{"formula": "first transition state in the aqueous cleavage of the Si-C bond of SiF3-CH=CH2 (a cluster model of a low-k film, as made or after a plasma) by HF", "case": "3 further explicit waters, etchant at 1 mol/L, associative path; at this point: Si-F forms and H transfer", "xc": "ωB97M-V/SMD//B3LYP-D4", "Si-C WBO (bond to leaving group)": 0.82, "net atomic charge of the silicon centre from intrinsic atomic orbitals [e]": 1.97, "intrinsic atomic orbital (IAO) charge of the departing carbon [e]": -0.64, "WBI of the forming Si–F bond": 0.15}
{"formula": "the first transition state in the aqueous cleavage of the Si-C bond of SiF3-C2H5 (a cluster model of a low-k film, as made or after a plasma) by acid hydrolysis with H3O⁺", "case": "3 further explicit waters, etchant at 1 mol/L, associative path; at this point: Si-O forms", "xc": "ωB97M-V/SMD//B3LYP-D4", "Si-C WBO (bond to leaving group)": 0.81, "net atomic charge of the silicon centre from intrinsic atomic orbitals [e]": 1.95, "intrinsic atomic orbital (IAO) charge of the departing carbon [e]": -0.74, "WBI of the forming Si–O bond": 0.23}
{"formula": "the first transition state in the aqueous cleavage of the Si-C bond of Si(OSiH3)(OH)2-CH3 (a cluster model of a low-k organosilicate) by water (helped by NH3)", "case": "3 further explicit waters, etchant at 1 mol/L, associative path; at this point: Si-O forms and H transfer", "xc": "ωB97M-V/SMD//B3LYP-D4", "Si-C WBO (bond to leaving group)": 0.77, "net atomic charge of the silicon centre from intrinsic atomic orbitals [e]": 1.77, "intrinsic atomic orbital (IAO) charge of the departing carbon [e]": -0.92, "WBI of the forming Si–O bond": 0.38}